omega-phase titanium by HSEsol (remark: without LO-TO splitting) → highest-frequency Γ mode without LO–TO splitting 256 cm-1
cubic vanadium [Pm-3n] by GGA-PBEsol → calculated bandgap 0.0 eV; vs measured: V (phase not stated): band gap = 0 eV (metallic, no gap)